Simulation summary

L21 Co2MnGa / r²SCAN+DMFT at 600 K with a fixed double counting, paramagnetic, with an assumed rate for phonons / resistivity at 600 K by DMFT: 182 μΩ cm
FeCo2Sn3 (#51) / r²SCAN+DMFT at 600 K with a fixed double counting, paramagnetic, with an assumed rate for phonons / resistivity at 600 K by DMFT: 92 μΩ cm